Computed values

LaAuZnP2 (space group P3m1)
functional: r2SCAN with spin–orbit coupling
valence spin splitting: 40 meV
valence spin splitting coefficient α: 0.92 eV Å
conduction spin splitting: 14 meV
conduction spin splitting coefficient α: 0.34 eV Å